Simulation summary

dissociation of adsorbed Ti(NH$_2$)I$_3$ into adsorbed Ti(NH$_2$)I$_2$ and I on the N/Ti-terminated TiN(100) surface / RPBE//rev-vdW-DF2 (remark: no saddle was found on the path) / energy of the proposed path's top above the adsorbed reactant: 0.52 eV
the reaction MoO(CH2CHCHCH2)* → Mo(CH2CHCHCH2)* + O* on Mo(110) / r2SCAN+rVV10//rev-vdW-DF2 (remark: the same calculation in rev-vdW-DF2 missed its lab check; close to its periodic image, so may depend on the cell's size; no saddle was found on the path) / energy of the proposed path's top above the adsorbed reactant: 0.75 eV
reaction Al(N(CH3)2)(CH3)2* → Al(N(CH3)2)(CH3)* + CH3* on Al-terminated Al3Ta(110) / optB88-vdW//rev-vdW-DF2 (remark: the same calculation in rev-vdW-DF2 missed its lab check; an earlier saddle may be higher; no saddle was found on the path; the top lies below the separated reactants or products) / energy of the proposed path's top above the adsorbed reactant: -0.05 eV / energy of the proposed path's top relative to the gas-phase reactant: -1.99 eV
reaction Al(C2H5)2(Cp)* → Al(C2H5)2* + (Cp)* on Al-terminated γ-TiAl(110) / rev-vdW-DF2 (remark: this method missed its lab check; no saddle was found on the path; a reactant or product has no intact minimum; further bonds break past the saddle) / energy of the proposed path's top above the adsorbed reactant: 0.24 eV / energy of the proposed path's top relative to the gas-phase reactant: -0.95 eV
SiFI$_2$* → SiFI* + I* on C49 TiSi$_2$(021) (Si-terminated, a < c < b setting) / RPBE//rev-vdW-DF2 (remark: no saddle, as the path falls straight to the products) / energy of the proposed path's top above the adsorbed reactant: 0.15 eV
SiH$_2$* → SiH* + H* on the Si-terminated tetragonal MoSi$_2$(112) surface / RPBE//rev-vdW-DF2 (remark: the surface itself rearranges; no saddle, as the path falls straight to the products) / energy of the proposed path's top above the adsorbed reactant: 0.64 eV
isomerization of the cyclic adsorbate cyclo[CCCCHCHCH]* to ring-opened CCHCHCHCC* on Ru(10$\bar{1}$5) / r2SCAN+rVV10//rev-vdW-DF2 (remark: the same calculation in rev-vdW-DF2 missed its lab check; no saddle, as the path falls straight to the products) / energy of the proposed path's top above the adsorbed reactant: 0.52 eV
reaction Rh(PF3)* → Rh* + PF3* on Rh(111) precovered with 3.0 PF3 per nm², 1.01 nm² surface supercell / RPBE//rev-vdW-DF2 (remark: the layer rearranges into a higher form than its reference, and a lower one may exist; no saddle, and the path may rise further) / energy of the proposed path's top above the adsorbed reactant: 0.80 eV / energy of the proposed path's top above the separately adsorbed products: 0.79 eV
the reaction SiClF2* → SiF2* + Cl* on Si-terminated MnP-type RhSi(011) (axes b < a < c) / r2SCAN+rVV10//rev-vdW-DF2 (remark: the same calculation in rev-vdW-DF2 missed its lab check; no saddle was found on the path) / energy of the proposed path's top above the adsorbed reactant: 0.01 eV
the reaction CH3N(C)CH2CH2N(CH)CH3* → CH3N(C)CH2CH2N(C)CH3* + H* on Al/Co-terminated CoAl(110) / rev-vdW-DF2 (remark: this method missed its lab check; no saddle was found on the path) / energy of the proposed path's top above the adsorbed reactant: 0.01 eV
dissociation of adsorbed SiH$_3$ into adsorbed SiH$_2$ and H on Ir(111) / RPBE//rev-vdW-DF2 (remark: no saddle was found on the path) / energy of the proposed path's top above the adsorbed reactant: 0.00 eV
cleavage of SiClCH2CHCH2* into CH2CHCH2* and SiCl* on IrSi(011) terminated by Si (axis convention b < a < c) / optB88-vdW//rev-vdW-DF2 (remark: the same calculation in rev-vdW-DF2 missed its lab check; no saddle was found on the path) / energy of the proposed path's top above the adsorbed reactant: 0.75 eV
dissociation of adsorbed SiF$_2$N(CH$_3$)$_2$ into adsorbed SiFN(CH$_3$)$_2$ and F on the Ni/Si-terminated NiSi(111) surface / r2SCAN+rVV10//rev-vdW-DF2 (remark: the same calculation in rev-vdW-DF2 missed its lab check; no saddle, as the path falls straight to the products) / energy of the proposed path's top above the adsorbed reactant: 0.88 eV
reaction Al(CH3CH(CH2)CH3)3* → Al(CH3CH(CH2)CH3)2* + CH3CH(CH2)CH3* on Al-terminated θ-CuAl2(001) precovered with 2.7 CH3CH(CH2)CH3 per nm², 1.83 nm² surface supercell / r2SCAN+rVV10//rev-vdW-DF2 (remark: the same calculation in rev-vdW-DF2 missed its lab check on clean surfaces' barriers; the layer rearranges into a higher form than its reference, and a lower one may exist; it may split as it lands; the search may have missed a lower arrangement of the layer; no saddle, as the path falls straight to the products) / energy of the proposed path's top above the adsorbed reactant: 0.38 eV
reaction Al(C2H5)(Cp)* → Al(C2H5)* + (Cp)* on Al/Ni-terminated NiAl(110) / rev-vdW-DF2 (remark: this method missed its lab check; no saddle was found on the path) / energy of the proposed path's top above the adsorbed reactant: 0.24 eV
elementary step Mo(NH)(PF$_3$)* → Mo(NH)* + PF$_3$* on the Mo/N termination of β-Mo$_2$N(001) / rev-vdW-DF2 (remark: this method missed its lab check; an earlier saddle may be higher; no saddle was found on the path; further bonds break past the saddle) / energy of the proposed path's top above the adsorbed reactant: 0.63 eV
RuH(PF$_3$)$_4$* → RuH(PF$_3$)$_3$* + PF$_3$* step on ruthenium/silicon-terminated CsCl-type RuSi(110) / optB88-vdW//rev-vdW-DF2 (remark: the same calculation in rev-vdW-DF2 missed its lab check; no saddle was found on the path) / energy of the proposed path's top above the adsorbed reactant: 0.22 eV
the reaction Co(PF3)3* → Co(PF3)2* + PF3* on Si-terminated CoSi2(111) / rev-vdW-DF2 (remark: this method missed its lab check; no saddle, as the path falls straight to the products) / energy of the proposed path's top above the adsorbed reactant: 0.26 eV
splitting of MoO(OH)Cl$_2$* into MoOCl$_2$* and OH* on the Mo$_5$Si$_3$(110) surface with silicon as the outermost layer / rev-vdW-DF2 (remark: this method missed its lab check; a bond is so stretched that an adsorbate may be little more than its pieces; the barrier may be far too high, as the path may not begin at the reactant's lowest pose; no saddle, as the path falls straight to the products) / energy of the proposed path's top above the adsorbed reactant: 0.45 eV